Q: What does HSE06 give for a C atom (bonded to 4 Si at 1.83 to 1.91 Å; 2.2 Å from the defect's centre; 2.2 Å into the 4H-SiC from the interface) at interstitial H (charge -1; 3.7 Å into the 4H-SiC from the interface) in a stack of nitrided SiO2 on 4H-SiC(11-20) (remark: one small model of the interface)?
A: The intrinsic-atomic-orbital (IAO) charge of C (ground state) is -1.13 e.